Computed values

## tetragonal BaAl2Si2 (space group I4/mmm), (101) slab, 4.0-Å-thick slab
DFT (r2SCAN) results
remark: doubtful: the gap is so narrow that the bands may be crossed or inverted
theoretical minimum vertical band gap: 0.136 eV

## tetragonal AgZnAsO4 (space group I-4), (100) slab, 7.5-Å-thick slab
hybrid DFT (HSE06) results
theoretical minimum vertical band gap: 2.812 eV